- low-density amorphous InGaZnO<sub>4</sub> (5.24 g/cm³), O atom (neighbours Ga at 1.91 Å (which has 4 O), In at 2.14 Å (5 O), In at 2.25 Å (6 O), In at 2.38 Å (5 O); 2.7 Å from the defect) at an O vacancy holding one H (charge +1; as H on metal; the missing O was bonded to 2 In and 1 Ga; nearest metals Ga at 1.8 Å, In at 2.3 Å, In at 2.4 Å, Ga at 3.3 Å and In at 3.4 Å): LAK on r²SCAN geometries (remark: such values missed their lab check; a learned potential made the glass) ¹⁷O C_Q 3.27 MHz, EFG asymmetry parameter η 0.68